Calculated properties

Ta2FeCoGeSb (space group I212121), (012) surface, no spin
functional: r2SCAN+rVV10
surface energy γ: 2.7 J/m2

Ti8SnO (space group C2221), (100) surface
functional: DFT (r2SCAN)
surface energy γ: 1.8 J/m2

cubic Tl₃KCl₄ (space group Im-3m, #229), (211) surface plane
functional: r2SCAN+rVV10
surface energy γ: 0.3 J/m2

Ba4LaSbSe4 (space group I4/m), (100) surface
functional: DFT (r2SCAN)
surface energy γ: 0.5 J/m2

tetragonal In₂PtPd (space group P4/mmm, #123), (102) surface plane
functional: DFT (r2SCAN)
surface energy γ: 0.8 J/m2

tetragonal TcMo₃W₂₄GeAs (space group P4mm, #99), (001) surface plane
functional: DFT (r2SCAN)
surface energy γ: 0.6 J/m2

cubic TlIrSrH₆ (space group F-43m, #216), (110) surface plane
functional: DFT (r2SCAN)
surface energy γ: 0.3 J/m2

rhombohedral W₇TiSi₁₃N₂₈ (space group R3, #146), (0001) surface plane
functional: DFT (r2SCAN)
surface energy γ: 0.0 J/m2

SrCu2O2 (space group I41/amd), (103) surface
functional: DFT (r2SCAN)
surface energy γ: 0.9 J/m2

cubic Zn₂Ge₃O₈ (space group P4₃32, #212), (100) surface plane
functional: DFT (r2SCAN)
surface energy γ: 1.2 J/m2

trigonal CaSrKNF₂ (space group P3m1, #156), (01-12) surface plane
functional: DFT (r2SCAN)
surface energy γ: 0.5 J/m2

rhombohedral Be₃Cs₁₁Ge₄F₁₃ (space group R3, #146), (0001) surface plane
functional: DFT (r2SCAN)
remark: may be polar
surface energy γ: 0.2 J/m2

monoclinic Sn₂HfMg₂Se₈ (space group C2/m, #12), (100) surface plane
functional: r2SCAN+rVV10
surface energy γ: 0.4 J/m2

monoclinic TaBiSr₂O₆ (space group P2₁/c, #14), (011) surface plane
functional: DFT (r2SCAN)
remark: perhaps lowered by a distortion
surface energy γ: 0.7 J/m2

orthorhombic Mo₂VB₄ (space group Immm, #71), (150) surface plane
functional: DFT (r2SCAN)
surface energy γ: 2.5 J/m2

V3Ni10Zn (space group C2/m), (112) surface, no spin
functional: DFT (r2SCAN)
surface energy γ: 2.4 J/m2

vacancy-ordered double perovskite SnCs₂I₆, (111) surface plane
functional: r2SCAN+rVV10
surface energy γ: 0.1 J/m2

orthorhombic Sn₂CaCs₃Br₉ (space group Ima2, #46), (011) surface plane
functional: r2SCAN+rVV10
surface energy γ: 0.2 J/m2

monoclinic BeS (space group P2₁, #4), (20-1) surface plane
functional: DFT (r2SCAN)
surface energy γ: 0.9 J/m2

trigonal Hf₅PtMg₆I₃₆ (space group P321, #150), (01-12) surface plane
functional: DFT (r2SCAN)
remark: perhaps lowered by a distortion
surface energy γ: 0.1 J/m2

Zr3Al (space group P63/mmc), (10-10) surface
functional: DFT (r2SCAN)
surface energy γ: 1.9 J/m2

hexagonal AlOsThH₂ (space group P6₃/mmc, #194), (11-24) surface plane
functional: DFT (r2SCAN)
surface energy γ: 1.4 J/m2

cubic SnTe (space group P2₁3, #198), (201) surface plane
functional: r2SCAN+rVV10
remark: perhaps lowered by a distortion
surface energy γ: 0.4 J/m2

trigonal Ag₂NaTe₂ (space group P-3m1, #164), (01-12) surface plane
functional: DFT (r2SCAN)
surface energy γ: 0.3 J/m2